Simulation summary

With r²SCAN, we obtain for Li2MgSiO4 in I-4, tetragonal an energy of formation of -2.8 eV per atom.

Calculations on LuPdAs in P-62m with r²SCAN yield an energy of formation of -1.2 eV per atom.

Calculations on LiIrB in Fddd, orthorhombic with GGA-PBE yield an energy of formation of -0.5 eV per atom.

Calculations on NaCu3Te2 in R-3m, rhombohedral with HSE06 yield an energy of formation of -0.4 eV per atom.

Calculations on Ta3Re in Pm-3n, cubic with r²SCAN yield an energy of formation of -0.2 eV per atom.

With r²SCAN, we obtain for CuAu-ordered CuAlSe2 in P-4m2 an energy of formation of -0.7 eV per atom.

Calculations on EuCuSn in P63/mmc with r²SCAN+rVV10 yield an energy of formation of -0.5 eV per atom.

Calculations on Ba2SbCl in R-3m, rhombohedral with HSEsol yield an energy of formation of -1.8 eV per atom.

With r²SCAN+rVV10, we obtain for CsBO2 in Cmc21, orthorhombic an energy of formation of -2.4 eV per atom. In the lab, CsBO2 (R-3c) shows a formation enthalpy of -972 kJ/mol (298 K).

With r²SCAN+rVV10, we obtain for Th2AsN2 in P-3m1, trigonal an energy of formation of -1.7 eV per atom.

With r²SCAN+U, we obtain for NaCo5O6 in P1 an energy of formation of -1.3 eV per atom.

With rev-vdW-DF2, we obtain for SCl6 in R3m, rhombohedral an energy of formation of -0.2 eV per atom.

Calculations on Lu2Pt3Sn3 in P63/mcm, hexagonal with r²SCAN yield an energy of formation of -0.9 eV per atom.

Calculations on α-MnS in Fm-3m, cubic with GGA-PBE yield an energy of formation of -0.4 eV per atom. In the lab, it shows a formation enthalpy of -204.2 kJ/mol (298 K).

With r²SCAN, we obtain for Li2BeF4 in Fd-3m, cubic an energy of formation of -3.3 eV per atom. In the lab, Li2BeF4 (hexagonal, R-3) shows a formation enthalpy of -2272.7 kJ/mol (298 K).

With GGA-PBE, we obtain for NaCaBi in P4/nmm, tetragonal an energy of formation of -0.6 eV per atom.